Relaxed structures from a DFT study of these cases:
- an O vacancy with added N near the interface of SiO2 on Si(001) (model 3)
- an O vacancy near the interface of SiO2 on Si(001) (model 3)

They can include metastable forms and reference structures, such as a clean host or a free molecule. Learned potentials proposed many of the starting structures, and made any amorphous part.

A periodic cell (H6NO68Si133, charge +1, net moment 2 μB), relaxed in r2SCAN:
208
Lattice="10.8886 0 0 0 10.8886 0 0.5359 0.1607 30.0152" pbc="T T T"
O 8.326 2.698 0.248
O 2.813 8.19 0.153
Si 4.399 4.102 0.611
Si 1.657 7.097 0.586
Si 3.935 9.313 0.61
Si 1.283 1.279 0.694
Si 7.449 7.368 0.749
Si 9.137 9.093 0.722
Si 7.25 1.557 0.755
Si 9.441 3.772 0.82
Si 2.822 5.407 1.845
Si 5.579 8.202 1.937
Si 2.83 0.033 1.961
Si 5.672 2.765 2.048
Si 8.32 5.515 1.963
Si 0.087 8.204 1.962
Si 8.302 10.837 2.092
Si 0.055 2.614 2.17
Si 4.228 1.38 3.318
Si 1.491 4.085 3.314
Si 4.22 6.759 3.251
Si 1.456 9.564 3.33
Si 6.98 4.157 3.386
Si 9.714 6.786 3.367
Si 6.842 9.559 3.4
Si 9.632 1.265 3.503
Si 2.852 8.149 4.638
Si 2.857 2.733 4.693
Si 0.163 5.43 4.736
Si 5.558 5.466 4.723
Si 8.28 8.161 4.693
Si 5.532 0.037 4.764
Si 8.291 2.734 4.761
Si 0.145 10.84 4.814
Si 1.504 1.369 6.084
Si 6.915 1.386 6.107
Si 4.21 4.09 6.071
Si 9.682 4.072 6.094
Si 1.519 6.81 6.062
Si 6.929 6.817 6.079
Si 4.176 9.513 6.058
Si 9.631 9.49 6.106
Si 8.298 5.436 7.435
Si 11.02 8.14 7.445
Si 5.558 8.179 7.442
Si 2.839 10.878 7.447
Si 0.139 2.709 7.469
Si 5.561 2.743 7.463
Si 2.861 5.453 7.453
Si 8.285 10.892 7.458
Si 4.198 1.365 8.789
Si 9.653 1.353 8.829
Si 1.506 4.074 8.805
Si 6.941 4.09 8.813
Si 4.219 6.814 8.823
Si 9.665 6.779 8.797
Si 1.472 9.52 8.804
Si 6.91 9.54 8.809
Si 8.284 8.146 10.133
Si 2.869 2.721 10.18
Si 8.284 2.721 10.195
Si 11.024 5.415 10.164
Si 5.593 5.452 10.186
Si 2.839 8.179 10.185
Si 5.546 10.919 10.166
Si 11.014 10.87 10.191
Si 1.514 1.349 11.527
Si 4.245 4.08 11.542
Si 9.665 4.078 11.542
Si 1.498 6.766 11.518
Si 6.957 6.811 11.546
Si 9.618 9.49 11.504
Si 4.19 9.576 11.534
Si 6.879 1.385 11.551
Si 10.956 8.078 12.839
Si 5.583 8.219 12.85
Si 8.208 10.831 12.835
Si 11.036 2.695 12.87
Si 2.904 5.445 12.896
Si 8.315 5.44 12.927
Si 5.568 2.764 12.991
Si 2.855 10.922 12.96
Si 9.584 1.304 14.096
Si 1.439 9.425 14.124
Si 1.528 4.064 14.212
Si 4.273 6.873 14.225
Si 9.65 6.782 14.332
Si 6.881 9.528 14.3
Si 4.221 1.401 14.391
Si 6.975 4.134 14.355
Si 10.89 10.73 15.39
Si 2.817 8.174 15.531
Si 8.37 2.663 15.578
Si 11.086 5.392 15.599
Si 3.011 2.969 15.707
Si 5.794 5.736 15.662
Si 8.248 8.157 15.666
Si 5.587 10.92 15.739
O 1.068 0.875 16.087
Si 10.119 3.641 16.798
Si 4.156 4.607 16.883
Si 1.768 6.576 16.896
Si 4.007 9.617 16.912
Si 9.423 9.716 16.919
Si 7.293 1.142 17.017
Si 0.829 1.995 17.239
O 2.344 2.608 17.214
Si 6.922 7.069 17.298
O 2.974 5.605 17.427
O 8.374 10.866 17.424
H 3.087 10.527 17.651
N 5.268 3.995 17.871
H 9.754 4.029 18.169
O 1.085 7.229 18.213
O 10.008 8.991 18.261
O 6.932 1.916 18.395
Si 5.387 8.51 18.4
O 0.331 1.192 18.548
Si 6.417 3.392 18.887
O 7.704 4.405 19.022
O 9.592 6.441 18.99
Si 10.641 7.683 18.993
Si 8.032 5.988 19.186
O 6.006 9.8 19.228
O 4.762 7.504 19.539
Si 10.928 1.226 20.14
O 5.816 3.178 20.365
O 9.339 1.151 20.491
O 11.081 8.128 20.479
O 4.697 0.804 20.715
O 0.658 2.61 20.66
O 7.72 6.361 20.747
Si 5.664 10.403 20.707
O 0.723 10.777 20.766
O 3.245 2.942 21.007
Si 4.555 7.674 21.146
Si 4.724 2.352 21.204
O 1.593 4.965 21.389
Si 10.962 9.441 21.422
O 7.052 10.863 21.367
O 3.03 7.272 21.491
O 4.91 9.214 21.523
Si 8.607 0.235 21.623
Si 1.777 3.344 21.558
O 9.378 9.7 21.662
O 5.509 6.695 21.998
Si 7.003 6.119 22.187
Si 2.329 6.069 22.315
O 6.983 4.557 22.636
O 5.22 2.512 22.744
O 0.81 9.17 22.825
O 8.755 0.961 23.052
O 1.501 2.829 23.062
O 3.475 5.239 23.104
O 1.345 6.679 23.436
O 7.702 6.966 23.38
Si 6.204 3.489 23.585
H 1.967 3.23 23.803
Si 0.671 8.044 23.972
O 10.023 7.728 24.261
O 7.208 2.555 24.442
Si 8.091 1.2 24.494
Si 3.922 5.11 24.639
O 5.334 4.34 24.659
Si 8.585 7.208 24.709
O 7.189 10.79 24.913
O 2.745 4.203 25.305
O 4.049 6.561 25.329
O 1.352 8.57 25.324
O 9.311 1.421 25.535
O 8.719 5.799 25.52
O 7.966 8.353 25.686
O 5.445 8.817 25.715
H 2.822 10.575 25.839
Si 6.891 9.543 25.911
O 0.757 2.678 26.152
Si 4.551 7.65 26.416
Si 2.153 9.417 26.44
Si 10.157 2.224 26.64
Si 2.035 3.556 26.599
O 9.364 3.599 27
Si 8.97 5.176 26.989
O 3.266 8.394 27.07
O 3.118 2.603 27.327
O 5.294 4.142 27.418
O 6.934 10.168 27.418
O 5.41 6.826 27.531
O 1.636 4.765 27.589
O 1.12 9.954 27.575
O 5.379 1.436 27.733
O 10.183 6.022 27.694
O 7.611 5.346 27.844
O 10.361 1.186 27.882
Si 4.569 2.807 27.998
Si 6.026 5.436 28.09
Si 6.156 0.218 28.473
Si 0.581 5.52 28.542
Si 11.027 10.76 28.568
O 9.912 9.732 29.168
O 1.379 6.722 29.279
H 7.692 7.289 29.335
O 5.1 10.185 29.295
O 7.215 0.912 29.478
O 4.409 3.097 29.592
O 10.92 4.45 29.619
H 2.336 2.371 29.706
O 5.761 5.35 29.702
O 0.933 0.322 29.906

A periodic cell (H6NO68Si133, net moment 1 μB), relaxed in r2SCAN:
208
Lattice="10.8886 0 0 0 10.8886 0 0.5359 0.1607 30.0152" pbc="T T T"
O 2.818 8.193 0.142
O 8.325 2.703 0.24
Si 4.402 4.12 0.619
Si 1.662 7.104 0.603
Si 3.937 9.316 0.618
Si 1.289 1.292 0.704
Si 9.151 9.105 0.738
Si 7.253 1.564 0.771
Si 9.433 3.778 0.829
Si 7.459 7.383 0.768
Si 2.823 5.413 1.848
Si 5.581 8.21 1.944
Si 2.828 0.032 1.962
Si 5.676 2.776 2.046
Si 8.323 5.52 1.97
Si 0.097 8.21 1.97
Si 8.307 10.847 2.096
Si 0.045 2.618 2.171
Si 4.23 1.385 3.32
Si 1.492 4.085 3.319
Si 4.227 6.76 3.271
Si 6.984 4.162 3.403
Si 9.719 6.79 3.377
Si 1.462 9.567 3.353
Si 6.848 9.565 3.409
Si 9.638 1.266 3.524
Si 2.858 8.151 4.646
Si 2.859 2.733 4.688
Si 0.166 5.432 4.737
Si 5.561 5.46 4.738
Si 8.284 8.164 4.694
Si 5.535 0.04 4.762
Si 8.297 2.736 4.767
Si 0.152 10.845 4.828
Si 1.518 1.375 6.101
Si 6.918 1.384 6.116
Si 4.205 4.075 6.088
Si 9.688 4.077 6.107
Si 1.52 6.809 6.073
Si 6.938 6.82 6.092
Si 4.186 9.516 6.071
Si 9.635 9.488 6.121
Si 8.306 5.442 7.444
Si 5.57 8.183 7.449
Si 0.154 2.72 7.473
Si 5.557 2.722 7.471
Si 2.86 5.447 7.453
Si 11.018 8.133 7.453
Si 2.852 10.88 7.456
Si 8.285 10.888 7.462
Si 4.222 1.331 8.833
Si 9.661 1.359 8.819
Si 1.511 4.083 8.835
Si 6.931 4.09 8.804
Si 4.22 6.81 8.818
Si 9.67 6.78 8.831
Si 1.478 9.518 8.804
Si 6.923 9.534 8.838
Si 2.892 2.721 10.181
Si 8.277 2.722 10.16
Si 11.027 5.423 10.205
Si 5.595 5.457 10.176
Si 8.291 8.147 10.171
Si 2.842 8.168 10.171
Si 5.563 10.871 10.233
Si 11.013 10.869 10.171
Si 1.521 1.342 11.495
Si 9.614 4.079 11.539
Si 9.638 9.509 11.529
Si 6.933 1.38 11.561
Si 4.269 4.088 11.552
Si 1.509 6.802 11.551
Si 6.94 6.8 11.571
Si 4.201 9.472 11.592
Si 11.001 2.68 12.793
Si 2.924 5.463 12.894
Si 10.991 8.147 12.888
Si 2.861 10.895 12.908
Si 8.263 10.854 12.885
Si 5.653 2.792 12.967
Si 8.288 5.454 12.958
Si 5.56 8.087 12.98
Si 1.442 4.104 14.066
Si 9.704 1.288 14.167
Si 4.272 1.387 14.233
Si 1.469 9.498 14.213
Si 9.622 6.842 14.317
Si 6.875 9.533 14.289
Si 7.02 4.118 14.449
Si 4.293 6.668 14.444
Si 2.779 2.745 15.388
Si 11.041 5.423 15.528
Si 2.847 8.174 15.539
Si 10.905 10.734 15.524
Si 8.504 2.671 15.599
Si 8.229 8.204 15.68
Si 5.57 10.947 15.684
Si 5.734 5.391 16.057
O 1.771 1.707 16.28
Si 1.672 6.632 16.82
Si 7.256 1.215 16.94
Si 10.175 3.745 16.896
Si 4 9.655 16.902
Si 9.352 9.785 16.976
Si 3.394 4.072 17.225
O 2.841 5.602 17.315
Si 6.872 7.101 17.258
N 5.117 4.276 17.354
O 8.3 10.947 17.48
Si 1.104 2.415 17.609
H 3.057 10.552 17.628
O 0.972 7.264 18.144
O 6.675 2.104 18.195
H 9.611 4.225 18.166
O 2.414 3.212 18.271
O 9.908 9.048 18.332
Si 5.366 8.523 18.37
O 0.471 1.286 18.592
Si 6.127 3.591 18.59
O 7.408 4.544 18.942
O 9.51 6.466 18.995
Si 10.562 7.705 18.98
Si 7.919 6.097 19.148
O 6.05 9.78 19.204
O 4.736 7.527 19.526
O 5.211 3.418 19.912
Si 10.886 1.225 20.146
O 9.278 1.086 20.393
O 4.719 0.88 20.486
O 11.07 8.11 20.462
Si 5.632 10.448 20.626
O 7.657 6.452 20.722
O 0.471 2.623 20.779
O 0.67 10.774 20.774
Si 4.586 2.407 21.014
Si 4.506 7.746 21.122
O 3.043 2.748 21.238
O 1.578 4.972 21.348
O 4.791 9.316 21.445
Si 10.913 9.419 21.399
O 6.993 10.878 21.364
O 2.994 7.293 21.462
Si 8.566 0.197 21.565
O 9.316 9.651 21.597
Si 1.609 3.358 21.651
O 5.485 6.836 22.027
Si 6.972 6.227 22.174
Si 2.308 6.079 22.279
O 5.383 2.566 22.415
O 6.964 4.653 22.57
O 0.749 9.168 22.811
O 8.786 0.909 22.993
O 3.459 5.248 23.06
O 1.217 3.029 23.18
Si 6.22 3.497 23.435
O 1.334 6.683 23.411
O 7.697 7.024 23.382
H 1.736 3.403 23.899
Si 0.662 8.042 23.963
O 7.22 2.551 24.281
O 10.028 7.704 24.29
Si 8.11 1.206 24.423
O 5.275 4.213 24.541
Si 3.924 5.088 24.59
Si 8.575 7.225 24.725
O 7.202 10.817 24.894
O 2.72 4.251 25.297
O 4.151 6.53 25.275
O 1.374 8.586 25.287
O 9.323 1.473 25.458
O 8.675 5.811 25.528
O 7.98 8.389 25.69
O 5.458 8.832 25.693
Si 6.897 9.575 25.904
H 2.858 10.559 25.858
O 0.769 2.699 26.157
Si 4.588 7.636 26.381
Si 2.17 9.399 26.434
Si 10.161 2.229 26.607
Si 2.046 3.579 26.605
O 9.36 3.598 26.975
Si 8.977 5.178 26.991
O 3.275 8.341 27.022
O 3.15 2.626 27.293
O 5.326 4.157 27.393
O 6.931 10.195 27.407
O 5.453 6.833 27.503
O 1.658 4.773 27.612
O 1.128 9.926 27.561
O 5.39 1.45 27.732
O 10.21 6.019 27.659
O 10.351 1.148 27.81
O 7.636 5.346 27.872
Si 4.591 2.829 27.989
Si 6.047 5.445 28.095
Si 6.158 0.23 28.486
Si 11.035 10.754 28.548
Si 0.587 5.527 28.554
O 9.93 9.736 29.174
O 1.373 6.731 29.291
H 7.706 7.31 29.35
O 5.101 10.187 29.291
O 7.218 0.916 29.487
O 4.423 3.126 29.575
O 10.899 4.455 29.608
H 2.368 2.402 29.744
O 5.755 5.37 29.696
O 0.955 0.365 29.852

A periodic cell (H6NO68Si133, charge -1), relaxed in r2SCAN:
208
Lattice="10.8886 0 0 0 10.8886 0 0.5359 0.1607 30.0152" pbc="T T T"
O 2.812 8.192 0.135
O 8.32 2.7 0.235
Si 4.4 4.118 0.625
Si 1.658 7.102 0.604
Si 3.932 9.315 0.617
Si 1.287 1.297 0.708
Si 9.149 9.105 0.741
Si 7.247 1.563 0.773
Si 9.428 3.775 0.83
Si 7.457 7.383 0.77
Si 2.817 5.41 1.848
Si 5.575 8.208 1.943
Si 2.824 0.03 1.962
Si 8.32 5.518 1.971
Si 0.094 8.206 1.971
Si 5.673 2.774 2.05
Si 8.299 10.845 2.097
Si 10.925 2.614 2.173
Si 4.225 1.382 3.323
Si 1.486 4.081 3.321
Si 4.222 6.756 3.271
Si 6.98 4.16 3.406
Si 9.714 6.788 3.38
Si 1.458 9.563 3.352
Si 6.842 9.562 3.412
Si 9.628 1.264 3.526
Si 2.852 8.148 4.647
Si 2.853 2.73 4.69
Si 0.162 5.428 4.739
Si 5.555 5.459 4.739
Si 8.279 8.162 4.696
Si 5.529 0.038 4.765
Si 8.29 2.734 4.771
Si 0.144 10.84 4.824
Si 1.508 1.368 6.098
Si 6.911 1.382 6.12
Si 4.199 4.075 6.09
Si 9.684 4.073 6.111
Si 1.515 6.807 6.076
Si 6.932 6.818 6.095
Si 4.178 9.514 6.074
Si 9.629 9.485 6.124
Si 8.3 5.439 7.447
Si 0.149 2.713 7.471
Si 5.548 2.721 7.471
Si 2.854 5.445 7.455
Si 11.012 8.131 7.457
Si 5.563 8.181 7.452
Si 2.839 10.876 7.454
Si 8.28 10.887 7.465
Si 4.21 1.328 8.823
Si 9.658 1.356 8.823
Si 1.501 4.078 8.829
Si 6.925 4.086 8.806
Si 4.212 6.809 8.823
Si 9.664 6.777 8.836
Si 1.47 9.517 8.81
Si 6.915 9.534 8.842
Si 2.884 2.718 10.177
Si 8.272 2.717 10.162
Si 11.022 5.411 10.202
Si 5.59 5.455 10.175
Si 8.288 8.149 10.173
Si 2.832 8.166 10.177
Si 5.544 10.873 10.227
Si 11.005 10.866 10.178
Si 1.513 1.344 11.499
Si 4.264 4.084 11.548
Si 9.613 4.069 11.544
Si 9.632 9.506 11.541
Si 6.921 1.371 11.553
Si 1.5 6.789 11.551
Si 6.935 6.8 11.572
Si 4.183 9.483 11.596
Si 10.987 2.667 12.805
Si 2.92 5.457 12.889
Si 10.996 8.151 12.891
Si 2.841 10.895 12.919
Si 8.262 10.863 12.887
Si 5.654 2.79 12.951
Si 8.287 5.454 12.956
Si 5.55 8.095 12.972
Si 1.443 4.096 14.065
Si 9.721 1.244 14.183
Si 4.274 1.397 14.219
Si 1.409 9.534 14.226
Si 9.623 6.841 14.313
Si 6.87 9.536 14.281
Si 7.015 4.116 14.44
Si 4.285 6.678 14.434
Si 2.829 2.79 15.389
Si 11.05 5.422 15.522
Si 2.832 8.203 15.505
Si 8.515 2.665 15.575
Si 10.93 10.78 15.585
Si 8.217 8.196 15.668
Si 5.564 10.955 15.672
Si 5.729 5.391 16.048
O 1.904 1.736 16.326
Si 1.681 6.656 16.798
Si 7.262 1.216 16.919
Si 10.195 3.723 16.874
Si 3.992 9.658 16.891
Si 9.35 9.781 16.923
Si 3.404 4.12 17.23
Si 6.865 7.089 17.238
O 2.873 5.658 17.313
N 5.127 4.288 17.368
O 8.286 10.934 17.456
Si 1.145 2.429 17.6
H 3.071 10.543 17.656
H 9.633 4.199 18.149
O 0.973 7.277 18.126
O 6.681 2.099 18.186
O 2.412 3.288 18.286
Si 5.362 8.514 18.346
O 9.89 9.048 18.304
O 0.535 1.323 18.625
Si 6.141 3.587 18.581
O 7.427 4.533 18.944
Si 10.555 7.716 18.946
O 9.516 6.464 18.985
Si 7.925 6.092 19.122
O 6.044 9.772 19.192
O 4.736 7.529 19.523
O 5.236 3.414 19.918
Si 10.903 1.241 20.151
O 9.29 1.093 20.379
O 11.065 8.118 20.436
O 4.714 0.877 20.487
Si 5.635 10.447 20.607
O 7.66 6.451 20.705
O 0.457 2.628 20.834
O 0.672 10.782 20.785
Si 4.591 2.408 21.005
Si 4.518 7.75 21.114
O 3.048 2.753 21.229
O 6.996 10.893 21.342
O 1.587 4.977 21.356
O 4.807 9.318 21.447
Si 10.907 9.419 21.378
Si 8.569 0.203 21.54
O 3.006 7.301 21.473
O 9.31 9.653 21.583
Si 1.62 3.364 21.662
O 5.495 6.839 22.027
Si 6.984 6.227 22.155
Si 2.318 6.085 22.28
O 5.376 2.568 22.418
O 6.971 4.655 22.564
O 0.733 9.159 22.796
O 8.785 0.908 22.977
O 3.468 5.252 23.066
O 1.259 3.043 23.202
Si 6.224 3.5 23.426
O 1.342 6.683 23.416
O 7.721 7.02 23.365
H 1.795 3.421 23.906
Si 0.668 8.046 23.956
O 7.223 2.551 24.272
O 10.044 7.701 24.32
Si 8.113 1.206 24.406
O 5.289 4.22 24.541
Si 3.936 5.09 24.592
Si 8.579 7.222 24.718
O 7.205 10.818 24.888
O 2.737 4.25 25.306
O 4.156 6.532 25.28
O 1.398 8.61 25.264
O 9.329 1.474 25.442
O 8.666 5.809 25.525
O 7.975 8.387 25.679
O 5.457 8.837 25.693
Si 6.898 9.578 25.898
H 2.87 10.574 25.884
O 0.772 2.7 26.155
Si 4.59 7.638 26.384
Si 2.175 9.405 26.433
Si 10.161 2.227 26.596
Si 2.048 3.579 26.606
O 9.357 3.595 26.964
Si 8.972 5.174 26.986
O 3.275 8.342 27.022
O 3.145 2.623 27.301
O 5.317 4.158 27.392
O 6.932 10.199 27.4
O 5.456 6.835 27.505
O 1.653 4.774 27.609
O 1.119 9.918 27.553
O 5.387 1.448 27.726
O 10.205 6.015 27.654
O 10.346 1.143 27.796
O 7.632 5.336 27.868
Si 4.59 2.827 27.991
Si 6.043 5.443 28.097
Si 6.155 0.229 28.484
Si 11.034 10.754 28.544
Si 0.581 5.524 28.554
O 9.931 9.741 29.176
O 1.367 6.729 29.289
O 5.098 10.182 29.284
H 7.707 7.309 29.351
O 7.213 0.917 29.483
O 4.429 3.122 29.575
O 10.89 4.45 29.602
O 5.752 5.367 29.695
O 0.967 0.377 29.832
H 2.368 2.419 29.761

A periodic cell (H6NO68Si133, charge -1), relaxed in r2SCAN:
208
Lattice="10.8886 0 0 0 10.8886 0 0.5359 0.1607 30.0152" pbc="T T T"
O 2.803 8.194 0.144
O 8.314 2.703 0.241
Si 4.388 4.102 0.635
Si 1.653 7.1 0.606
Si 3.922 9.318 0.619
Si 1.269 1.293 0.72
Si 9.131 9.095 0.727
Si 7.239 1.567 0.777
Si 9.428 3.769 0.838
Si 7.437 7.376 0.756
Si 2.801 5.404 1.843
Si 5.56 8.203 1.936
Si 2.811 0.03 1.964
Si 8.305 5.514 1.958
Si 0.074 8.2 1.961
Si 5.658 2.764 2.057
Si 8.284 10.835 2.087
Si 10.912 2.609 2.188
Si 4.206 1.378 3.328
Si 1.468 4.084 3.321
Si 4.196 6.755 3.256
Si 1.433 9.562 3.34
Si 6.963 4.159 3.395
Si 9.692 6.785 3.37
Si 6.822 9.559 3.403
Si 9.606 1.253 3.52
Si 2.822 8.143 4.631
Si 2.829 2.729 4.688
Si 0.133 5.425 4.734
Si 5.523 5.453 4.714
Si 8.252 8.154 4.686
Si 5.506 0.028 4.763
Si 8.262 2.723 4.758
Si 0.118 10.832 4.815
Si 1.474 1.367 6.083
Si 6.885 1.378 6.115
Si 4.179 4.076 6.078
Si 9.647 4.064 6.093
Si 1.485 6.808 6.064
Si 6.883 6.812 6.066
Si 4.141 9.506 6.059
Si 9.601 9.48 6.109
Si 2.831 5.449 7.438
Si 8.232 5.418 7.404
Si 10.976 8.126 7.443
Si 5.522 8.172 7.433
Si 2.801 10.872 7.435
Si 5.517 2.717 7.465
Si 10.995 2.701 7.455
Si 8.253 10.876 7.455
Si 4.164 1.33 8.806
Si 9.621 1.343 8.823
Si 1.471 4.073 8.786
Si 6.89 4.073 8.811
Si 4.183 6.809 8.822
Si 9.576 6.767 8.764
Si 1.433 9.518 8.796
Si 6.869 9.529 8.814
Si 10.923 5.393 10.085
Si 8.221 8.125 10.135
Si 2.836 2.719 10.154
Si 8.228 2.689 10.175
Si 5.55 5.443 10.181
Si 2.803 8.184 10.166
Si 5.507 10.876 10.196
Si 10.975 10.86 10.183
Si 1.36 6.784 11.391
Si 1.491 1.349 11.502
Si 4.201 4.072 11.535
Si 9.61 4.05 11.501
Si 9.553 9.486 11.492
Si 6.843 1.36 11.572
Si 6.906 6.784 11.575
Si 4.173 9.511 11.594
Si 2.7 5.436 12.709
Si 10.952 2.649 12.818
Si 10.908 8.096 12.805
Si 2.865 0.074 12.94
Si 8.297 5.409 12.906
Si 8.152 10.78 12.872
Si 5.573 2.783 12.999
Si 5.517 8.106 12.967
Si 1.375 9.519 14.044
Si 9.564 1.253 14.111
Si 1.435 4.045 14.104
Si 3.935 6.799 14.134
Si 9.62 6.773 14.291
Si 4.239 1.433 14.406
Si 7.043 4.088 14.379
Si 6.83 9.481 14.387
Si 2.701 8.287 15.433
Si 10.908 10.758 15.41
Si 11.064 5.401 15.542
Si 8.383 2.582 15.601
Si 3.067 3.137 15.558
Si 8.246 8.08 15.699
Si 5.604 10.97 15.827
Si 4.078 5.242 15.888
O 1.114 0.872 16.124
Si 6.217 4.976 16.445
Si 10.141 3.632 16.743
Si 1.738 6.662 16.793
Si 4.063 9.521 16.876
Si 9.473 9.635 16.903
O 2.431 2.778 17.071
O 3.078 5.775 17.115
Si 7.387 1.125 17.162
Si 0.952 2.083 17.193
N 6.238 3.604 17.364
O 8.413 10.747 17.437
Si 7.113 6.93 17.457
H 3.171 10.323 17.768
H 9.74 4.043 18.1
O 1.2 7.17 18.235
O 10.102 8.911 18.242
Si 5.466 8.374 18.359
O 0.552 1.336 18.583
O 7.29 1.722 18.7
Si 6.784 3.29 18.87
Si 10.786 7.666 19.031
O 6.038 9.726 19.149
O 9.8 6.395 19.206
O 7.938 4.366 19.4
Si 8.231 5.968 19.374
O 4.777 7.463 19.55
Si 11.03 1.292 20.141
O 5.697 3.293 20.088
O 9.438 1.148 20.451
O 0.402 8.204 20.471
O 4.806 0.834 20.574
Si 5.734 10.402 20.594
O 0.641 2.682 20.759
O 0.835 10.854 20.797
O 7.86 6.486 20.888
Si 4.771 2.393 21.03
O 3.25 2.906 20.974
Si 4.6 7.71 21.139
O 7.134 10.818 21.269
O 1.671 5.005 21.389
Si 11.081 9.497 21.411
Si 8.679 0.215 21.544
O 3.08 7.333 21.54
O 4.955 9.262 21.468
Si 1.829 3.383 21.578
O 9.48 9.698 21.595
O 5.551 6.746 22.018
Si 7.046 6.194 22.249
Si 2.377 6.114 22.324
O 5.336 2.55 22.555
O 7.034 4.617 22.651
O 0.856 9.22 22.857
O 8.784 0.914 22.998
O 1.597 2.895 23.101
O 3.514 5.273 23.118
O 1.368 6.706 23.436
Si 6.243 3.486 23.507
O 7.654 7.025 23.502
H 2.061 3.319 23.828
Si 0.693 8.069 23.973
O 10.04 7.746 24.248
Si 8.127 1.185 24.435
O 7.232 2.528 24.358
O 5.335 4.253 24.618
Si 3.968 5.098 24.643
Si 8.619 7.242 24.769
O 7.237 10.783 24.908
O 2.767 4.233 25.321
O 4.144 6.538 25.343
O 1.361 8.563 25.346
O 9.346 1.444 25.471
O 8.762 5.821 25.553
O 5.51 8.806 25.719
O 8.05 8.391 25.774
H 2.835 10.569 25.841
Si 6.939 9.561 25.936
O 0.773 2.69 26.136
Si 4.608 7.648 26.424
Si 2.176 9.41 26.451
Si 10.174 2.22 26.609
Si 2.043 3.57 26.601
O 9.377 3.589 26.987
Si 8.985 5.166 27.013
O 3.308 8.389 27.05
O 3.12 2.61 27.325
O 5.282 4.161 27.416
O 6.939 10.205 27.429
O 1.63 4.769 27.593
O 5.45 6.84 27.56
O 1.152 9.941 27.592
O 5.374 1.45 27.731
O 10.182 6.012 27.733
O 10.369 1.156 27.827
O 7.615 5.314 27.85
Si 4.566 2.821 28.005
Si 6.035 5.433 28.115
Si 6.144 0.236 28.491
Si 0.587 5.509 28.574
Si 11.035 10.755 28.565
O 9.92 9.732 29.164
O 1.383 6.718 29.288
H 7.682 7.301 29.338
O 5.086 10.192 29.292
O 7.197 0.932 29.49
O 4.407 3.106 29.592
O 10.931 4.427 29.635
H 2.333 2.399 29.748
O 5.765 5.341 29.718
O 0.928 0.356 29.888
